Compound & Space group & Case & Functional & Remark & Result \\
\hline
ordered InSe$_{0.5}$S$_{0.5}$ & - & $\mathrm{Sb_{S}}$ in a sheet, 25% Sb substitution & PBEsol & - & net spin moment of the cell 0.998 μB; largest spin moment on one atom 0.136 μB \\
Ge$_2$SiN$_4$ & I-42d, tetragonal & $\mathrm{V_{Si}}^{0}$, calculated in a cell of 28 atoms & vdW-DF-C09 & - & net spin moment of the cell 4 μB; largest spin moment on one atom 0.616 μB \\
CdSc$_2$S$_4$ & I-4, tetragonal & $\mathrm{Pb_{Sc}}$ (site 2 of 2), on 1 of 10 sublattice sites & PBE & - & net spin moment of the cell 0.998 μB; largest spin moment on one atom 0.116 μB \\
MgRh$_2$O$_4$ & I4$_1$/amd, tetragonal & $\mathrm{Ru_{Rh}}$, on 1 of 8 sublattice sites & PBEsol & - & net spin moment of the cell 0.999 μB; largest spin moment on one atom 0.741 μB \\
SnGe$_2$SiO$_8$ & Cmm2, orthorhombic & $\mathrm{V_{Ge}}^{0}$ (site 1 of 2), calculated in a cell of 24 atoms & LDA & doubtful: the moment doesn't fit the electron count, so bands are partly filled on this k-mesh & net spin moment of the cell 3.477 μB; largest spin moment on one atom 0.415 μB \\
ZrTiO4 & C2/m & V substituting for Ti, 1 in 6 & PBE & - & net spin moment of the cell 1 μB; largest spin moment on one atom 1.036 μB \\
WZ AlAs & - & $\mathrm{Ge_{Al}}$, on 1 of 24 sublattice sites & r2SCAN0 & doubtful & net spin moment of the cell 1 μB \\
ordered Cd$_{0.8}$Hg$_{0.2}$Te & Cm, monoclinic & $\mathrm{Sb_{Cd}}$ (site 4 of 4), on 1 of 12 sublattice sites & PBEsol & doubtful & net spin moment of the cell 0.333 μB; largest spin moment on one atom 0.084 μB \\